Simulation summary

According to HSE, interstitial H in amorphous In-Ga-Zn oxide (In:Ga:Zn = 3:1:2) (168-atom sample no. 3) (remark: a learned potential made the glass; not checked against measurements; the RPA puts such levels lower in energy) has a transition level below conduction band (+1/-1, between each charge's most stable site, counting only the hydride at -1) of -1.03 eV.